First-principles data

We ran optB88-vdW//rev-vdW-DF2 on the reaction CH3CH(CH3)NC(CH3)NC(CH3)2O* → CH3CH(CH3)NC(CH3)NC(CH3)CH3* + O* on Cu(111) (remark: not checked against measurements) and found that its reaction energy with each species adsorbed separately is 0.93 eV.

We ran optB88-vdW//rev-vdW-DF2 on the reaction SiH4* + Cl* → SiH3* + HCl* on Si-terminated C54-TiSi2(111) (remark: not checked against measurements; a pose with a barely broken bond is lower) and found that its reaction energy with each species adsorbed separately is 0.70 eV.

When the reaction PF2* → PF* + F* on Mo(110) is calculated with rev-vdW-DF2 (remark: not checked against measurements), the reaction energy with each species adsorbed separately is -1.27 eV.

When the reaction HI* → H* + I* on N-terminated ε-TaN(10-11) is calculated with RPBE//rev-vdW-DF2 (remark: not checked against measurements), the reaction energy with each species adsorbed separately is -2.45 eV.

We ran RPBE//rev-vdW-DF2 on the reaction SiHCl3* → SiCl3* + H* on Ni-terminated δ-Ni2Si(100) (axes b < a < c) (remark: not checked against measurements) and found that its reaction energy with each species adsorbed separately is -0.23 eV.

When the reaction CH3C(C)CC(CH3)CO* → CH3C(C)CCCH3* + CO* on Ru(10-11) is calculated with rev-vdW-DF2 (remark: not checked against measurements), the reaction energy with each species adsorbed separately is -0.38 eV.

When the surface reaction Al(N(CH3)2)2(ads) + TiI4(ads) → Al(N(CH3)2)2I(ads) + TiI3(ads) on Al-terminated γ-TiAl(110) is calculated with optB88-vdW//rev-vdW-DF2 (remark: this method puts whole depositions too far uphill; an adsorbed state has a lower form, perhaps behind a barrier), the reaction energy with each species adsorbed separately is -1.52 eV.

When the decomposition of chemisorbed or physisorbed AlI2 to surface-bound AlI and I on Al/Sc-terminated Al3Sc(111) is calculated with optB88-vdW//rev-vdW-DF2 (remark: this method puts whole depositions too far uphill), the reaction energy with each species adsorbed separately is -0.16 eV.

We ran RPBE//rev-vdW-DF2 on the reaction cyclo[CCHCHCHCH]* → CHCHCHCHC* on Ni/Si-terminated NiSi(010) (axes b < a < c) (remark: not checked against measurements; the surface itself rearranges) and found that its reaction energy with each species adsorbed separately is -0.17 eV.

When the reaction [O]* + MoCl5 → Cl* + [O]MoCl4* at a full inhibitor layer of CF3COOH (bound by CF3COOH → C2OF3* + O* + ½ H2; 3.4 per nm²) on bare W(110) (1.48 nm² cell) is calculated with r2SCAN+rVV10 (remark: not checked against measurements; other bonds change too), the reaction energy before product desorption, relative to the separated reactants is -2.18 eV and the E(separated products) − E(separated reactants) is -0.06 eV.

When the reaction N-H* + Ta(NtBu)(NMe2)3 → N-Ta(NHtBu)(NMe2)3* (Ta(NtBu)(NMe2)3 = (tert-butylimido)tris(dimethylamido)tantalum) on a-Si3N4 with 4.3 NH2/nm² and 4.3 NH/nm² (1.16 nm² cell) is calculated with r2SCAN+rVV10 (remark: not checked against measurements; its edge-sharing tetrahedra may be unusually reactive; one patch of a glass that a learned potential made; the slab has a lower form), the reaction energy before product desorption, relative to the separated reactants is -1.40 eV.

We ran RPBE//rev-vdW-DF2 on the decomposition of chemisorbed or physisorbed AlFI2 to surface-bound AlI2 and F on Al/Co-terminated CoAl(110) (remark: this method puts whole depositions too far uphill; an adsorbate has partly split; a bond is so stretched that an adsorbate may be little more than its pieces) and found that its reaction energy with each species adsorbed separately is 0.91 eV.

We ran RPBE//rev-vdW-DF2 on the reaction iPr-amd* → CH3CH(CH3)NC(CH3)NC(CH3)CH3* + H* on Al/Ni-terminated NiAl(110) (iPr-amd: N,N'-diisopropylacetamidinate) (remark: not checked against measurements) and found that its reaction energy with each species adsorbed separately is 0.83 eV.

When the reaction Rh(acac)(cod)* + O* → Rh(cod)* + CH3C(O)2CHC(CH3)O* on Rh(211) (acac: acetylacetonate, cod: 1,5-cyclooctadiene) is calculated with r2SCAN+rVV10//rev-vdW-DF2 (remark: this method puts whole depositions too far uphill; the slab's lower magnetic state isn't used), the reaction energy with each species adsorbed separately is -0.70 eV.

When the reaction O-H* + O-SiMe2(NMe2)* → (O)2SiMe2* + HNMe2 (later ligand exchange; following O-H* + SiMe2(NMe2)2 → O-SiMe2(NMe2)* + HNMe2; the grafted Si is bonded to one O of the surface) on amorphous SiO2 with an areal OH density of 4.1 groups/nm² (1.45 nm² cell) is calculated with ωB97M-V//r2SCAN+rVV10 with a CCSD(T) cluster correction (remark: not checked against measurements; one patch of a glass that a learned potential made), the E_rxn to fully separated products is 0.19 eV, the reaction energy with products still adsorbed is -0.19 eV and the product desorption energy is 0.37 eV.

When the reaction H* + H* → H2(g) (recombinative desorption) at the two atoms of one dimer (Si-H and Si-H) on H-covered Si0.5Ge0.5(001)-2×1, strained to the lattice of Si (−2.0%) (2.36 nm² cell) is calculated with r2SCAN+rVV10 (remark: not checked against measurements; one random arrangement of the alloy), the E_rxn to fully separated products is 2.17 eV, the reaction energy with products still adsorbed is 2.12 eV and the product desorption energy is 0.05 eV.

We ran rev-vdW-DF2 on the reaction CHCHC* → CHC* + CH* on Si-terminated tetragonal MoSi2(112) (remark: not checked against measurements; the surface itself rearranges) and found that its reaction energy with each species adsorbed separately is 0.05 eV.

When the reaction Zn(acac)* → Zn* + acac* on Ni(111) (acac: acetylacetonate) is calculated with optB88-vdW//rev-vdW-DF2 (remark: this method puts whole depositions too far uphill), the reaction energy with each species adsorbed separately is 0.18 eV.

We ran RPBE//rev-vdW-DF2 on loss of hydrogen to the surface, cyclo[C(CH2CH3)(SiH)CHCHCHCH]* → cyclo[C(CH2CH3)(Si)CHCHCHCH]* + H*, on Ru/Si-terminated CsCl-type RuSi(110) (remark: not checked against measurements) and found that its reaction energy with each species adsorbed separately is 0.37 eV.

We ran r2SCAN+rVV10//rev-vdW-DF2 on the reaction CHC* → CH* + C* on Si-terminated TiSi(210) (axes b < c < a) (remark: not checked against measurements; the surface itself rearranges) and found that its reaction energy with each species adsorbed separately is 0.63 eV.

When the reaction CH3CH(CH3)O* + N2H4* → CH3CH(CH3)OH* + NH2NH* on N/Ti-terminated TiN(100) is calculated with r2SCAN+rVV10//rev-vdW-DF2 (remark: not checked against measurements), the reaction energy with each species adsorbed separately is 0.63 eV.

We ran RPBE//rev-vdW-DF2 on the reaction CCC* → C2* + C* on Si-terminated NbSi2(10-12) (remark: not checked against measurements; the surface itself rearranges) and found that its reaction energy with each species adsorbed separately is 0.85 eV.

When the reaction O-H* + Ru(EtCp)2 → O-Ru(EtCp)* + EtCpH (Ru(EtCp)2 = bis(ethylcyclopentadienyl)ruthenium) at a full inhibitor layer of acetylacetone (enol) (bound by Hacac + OH* → C5H7O2* + H2O; 3.3 per nm²), less one molecule per cell, on amorphous HfO2 with 6.7 OH per nm² (1.19 nm² cell) is calculated with HSE06-D3(BJ)//r2SCAN+rVV10 (remark: not checked against measurements; one patch of a glass that a learned potential made; the separated products may be too high), the E(separated products) − E(separated reactants) is 1.43 eV.

We ran HSE06-D3(BJ)//r2SCAN+rVV10 on the reaction O-H* + WCl5 → O-WCl4* + HCl at a full inhibitor layer of (dimethylamino)trimethylsilane (bound by SiMe3(NMe2) + H* → SiC3H9* + C2H7N; 2.7 per nm²) on a-Al2O3 slab with 7.2 surface OH per nm² (1.11 nm² cell) (remark: not checked against measurements; one patch of a glass that a learned potential made; the slab has a lower form) and found that its reaction energy before product desorption, relative to the separated reactants is -0.14 eV and its E(separated products) − E(separated reactants) is -0.54 eV.